Calculated properties

Formula  System  Functional  Remark  Result
insertion In(CH3)3(g) + GeH2(g) → In(GeH2CH3)(CH3)2(g)  -  ωB97M-V//ωB97X-D3(BJ)  -  ΔH of reaction at 298 K -202.4 kJ mol⁻¹; reaction free energy ΔG at 100 °C and 1 bar -147.6 kJ mol⁻¹; reaction free energy ΔG at 200 °C and 1 bar -132.5 kJ mol⁻¹; reaction free energy ΔG at 300 °C and 1 bar -117.4 kJ mol⁻¹; reaction free energy ΔG at 400 °C and 1 bar -102.4 kJ mol⁻¹
gas-phase silylation Mo(CH2CHCH2)Cp(CO)2 + SiHCl3 → Mo(SiCl3)Cp(CO)2 + CH3CHCH2  -  PW6B95-D3(BJ)//ωB97X-D3(BJ)  not checked against measurements; an atom bridges the metal and another atom in the product  ΔH of reaction at 298 K 21.9 kJ mol⁻¹
protonolysis reaction Pt(CH2CHCH2)2(g) + HI(g) → Pt(CH2CHCH2)I(g) + CH3CHCH2(g)  -  CCSD(T)//ωB97X-D3(BJ)  the same calculation in ωB97M-V missed its lab check on transition metals' reaction enthalpies  ΔH of reaction at 298 K -55.0 kJ mol⁻¹
the gas-phase protolysis Ni(tmeda)Cl2 + (CH3)2NNH2 → Ni(CH3N(CH3)NH)(tmeda)Cl + HCl  tmeda: tetramethylethylenediamine  ωB97M-V//ωB97X-D3(BJ)  this method missed its lab check on transition metals' reaction enthalpies; a ground state's spin is unsure  ΔH of reaction at 298 K 129.3 kJ mol⁻¹; reaction free energy ΔG at 100 °C and 1 bar 141.2 kJ mol⁻¹; reaction free energy ΔG at 200 °C and 1 bar 144.9 kJ mol⁻¹; reaction free energy ΔG at 300 °C and 1 bar 148.5 kJ mol⁻¹; reaction free energy ΔG at 400 °C and 1 bar 152.1 kJ mol⁻¹
insertion ZrCl4(g) + SiHCl(g) → Zr(SiHCl2)Cl3(g)  -  PBE0-D3(BJ)//ωB97X-D3(BJ)  the same calculation in ωB97M-V missed its lab check on transition metals' reaction enthalpies; the bond is only partly broken in the product  ΔH of reaction at 298 K -108.0 kJ mol⁻¹
gas-phase ligand exchange Rh(EtCp)(cod) + Al(CH3)3 → Rh(CH3)(cod) + Al(EtCp)(CH3)2  cod: 1,5-cyclooctadiene  r2SCAN-D4//ωB97X-D3(BJ)  not checked against measurements  ΔH of reaction at 298 K 148.9 kJ mol⁻¹
gas-phase abstraction Ru(cod)(CO)3 + NH2 → Ru(cyclo[CH2CH2CHCHCH2CHCHCH])(CO)3 + NH3  cod: 1,5-cyclooctadiene  PW6B95-D3(BJ)//ωB97X-D3(BJ)  the same calculation in ωB97M-V missed its lab check on transition metals' reaction enthalpies  ΔH of reaction at 298 K -101.6 kJ mol⁻¹
metathesis reaction SiH2I2 + SiCl(CH3)3 → SiHClI2 + SiH(CH3)3 in the gas phase  -  CCSD(T)//ωB97X-D3(BJ)  not checked against measurements  ΔH of reaction at 298 K 26.0 kJ mol⁻¹
the gas-phase silylation MoOF4 + Si2Cl6 → MoO(SiCl3)F3 + SiCl3F  -  ωB97M-V//ωB97X-D3(BJ)  not checked against measurements  ΔH of reaction at 298 K -54.3 kJ mol⁻¹; reaction free energy ΔG at 100 °C and 1 bar -61.3 kJ mol⁻¹; reaction free energy ΔG at 200 °C and 1 bar -63.6 kJ mol⁻¹; reaction free energy ΔG at 300 °C and 1 bar -65.9 kJ mol⁻¹; reaction free energy ΔG at 400 °C and 1 bar -68.2 kJ mol⁻¹
SnCl3 + SiCl4 abstraction channel of the gas-phase SnCl4 + SiCl3 reaction  -  CCSD(T)//ωB97X-D3(BJ)  -  ΔH of reaction at 298 K -101.9 kJ mol⁻¹
the gas-phase protolysis Al(CH3)Cl2 + HCl → AlCl3 + CH4  -  r2SCAN-D4//ωB97X-D3(BJ)  -  ΔH of reaction at 298 K -143.1 kJ mol⁻¹
the gas-phase ligand exchange Mo(N(CH3)2)4 + AlCl3 → Mo(N(CH3)2)3Cl + Al(N(CH3)2)Cl2  -  PW6B95-D3(BJ)//ωB97X-D3(BJ)  not checked against measurements  ΔH of reaction at 298 K -17.7 kJ mol⁻¹
reaction of TaI5 with SiHCl3 to form Ta(SiCl3)I4 and HI in the gas phase  -  PBE0-D3(BJ)//ωB97X-D3(BJ)  not checked against measurements; an atom bridges the metal and another atom in the product  ΔH of reaction at 298 K 93.4 kJ mol⁻¹
metathesis reaction PtH3F3 + AlH3 → PtH4F2 + AlH2F in the gas phase  -  CCSD(T)//ωB97X-D3(BJ)  not checked against measurements; a species has a lower, rearranged form; strong spin-orbit coupling is left out; a species is a high-lying triplet, not what would really form  ΔH of reaction at 298 K -305.9 kJ mol⁻¹
the gas-phase oxidative addition Pt(CH2CHCH2)2 + CH3OH → PtH(CH2CHCH2)2(CH3O)  -  PW6B95-D3(BJ)//ωB97X-D3(BJ)  the same calculation in ωB97M-V missed its lab check on transition metals' reaction enthalpies; a species has a lower, rearranged form  ΔH of reaction at 298 K 121.4 kJ mol⁻¹
metathesis reaction SiH2I2 + Al(CH3)2Cl → SiHClI2 + AlH(CH3)2 in the gas phase  -  ωB97M-V//ωB97X-D3(BJ)  not checked against measurements  ΔH of reaction at 298 K 83.8 kJ mol⁻¹; reaction free energy ΔG at 100 °C and 1 bar 82.2 kJ mol⁻¹; reaction free energy ΔG at 200 °C and 1 bar 81.8 kJ mol⁻¹; reaction free energy ΔG at 300 °C and 1 bar 81.4 kJ mol⁻¹; reaction free energy ΔG at 400 °C and 1 bar 80.9 kJ mol⁻¹
metathesis reaction TaBr5 + TiCl4 → TaBr4Cl + TiBrCl3 in the gas phase  -  ωB97M-V//ωB97X-D3(BJ)  not checked against measurements  ΔH of reaction at 298 K -3.5 kJ mol⁻¹; reaction free energy ΔG at 100 °C and 1 bar -10.2 kJ mol⁻¹; reaction free energy ΔG at 200 °C and 1 bar -12.0 kJ mol⁻¹; reaction free energy ΔG at 300 °C and 1 bar -13.9 kJ mol⁻¹; reaction free energy ΔG at 400 °C and 1 bar -15.7 kJ mol⁻¹
gas-phase oxidative addition Ir(EtCp)(CO) + SiH2Cl2 → IrH(SiHCl2)(EtCp)(CO)  -  ωB97M-V//ωB97X-D3(BJ)  this method missed its lab check on transition metals' reaction enthalpies; strong spin-orbit coupling is left out  ΔH of reaction at 298 K -327.2 kJ mol⁻¹; reaction free energy ΔG at 100 °C and 1 bar -251.1 kJ mol⁻¹; reaction free energy ΔG at 200 °C and 1 bar -230.0 kJ mol⁻¹; reaction free energy ΔG at 300 °C and 1 bar -208.9 kJ mol⁻¹; reaction free energy ΔG at 400 °C and 1 bar -187.8 kJ mol⁻¹
the gas-phase protolysis MoCl2I2 + HI → MoClI3 + HCl  -  r2SCAN-D4//ωB97X-D3(BJ)  the same calculation in ωB97M-V missed its lab check on transition metals' reaction enthalpies  ΔH of reaction at 298 K -6.1 kJ mol⁻¹
gas-phase oxidative addition of CH3CH2I to IrCl(CO)2 to form Ir(C2H5)ClI(CO)2  -  CCSD(T)//ωB97X-D3(BJ)  the same calculation in ωB97M-V missed its lab check on transition metals' reaction enthalpies  ΔH of reaction at 298 K -122.9 kJ mol⁻¹
gas-phase oxidative addition of PH3 to PtCl2(CO) to form PtH(PH2)Cl2(CO)  -  PBE0-D3(BJ)//ωB97X-D3(BJ)  the same calculation in ωB97M-V missed its lab check on transition metals' reaction enthalpies; a species has a lower, rearranged form; the bond is only partly broken in the product  ΔH of reaction at 298 K -92.0 kJ mol⁻¹
protonolysis reaction SiCl(CH3)2(OCH3)(g) + CH3OH(g) → SiCl(CH3)(OCH3)2(g) + CH4(g)  -  r2SCAN-D4//ωB97X-D3(BJ)  -  ΔH of reaction at 298 K -116.8 kJ mol⁻¹
protonolysis reaction MoBr4(g) + N2H4(g) → Mo(NH2NH)Br3(g) + HBr(g)  -  ωB97M-V//ωB97X-D3(BJ)  this method missed its lab check on transition metals' reaction enthalpies  ΔH of reaction at 298 K -12.1 kJ mol⁻¹; reaction free energy ΔG at 100 °C and 1 bar -12.2 kJ mol⁻¹; reaction free energy ΔG at 200 °C and 1 bar -13.0 kJ mol⁻¹; reaction free energy ΔG at 300 °C and 1 bar -14.1 kJ mol⁻¹; reaction free energy ΔG at 400 °C and 1 bar -15.4 kJ mol⁻¹
gas-phase exchange AlHF2 + AlH3 = 2 AlH2F  -  ωB97M-V//ωB97X-D3(BJ)  not checked against measurements  ΔH of reaction at 298 K -3.6 kJ mol⁻¹; reaction free energy ΔG at 100 °C and 1 bar -7.3 kJ mol⁻¹; reaction free energy ΔG at 200 °C and 1 bar -8.3 kJ mol⁻¹; reaction free energy ΔG at 300 °C and 1 bar -9.3 kJ mol⁻¹; reaction free energy ΔG at 400 °C and 1 bar -10.3 kJ mol⁻¹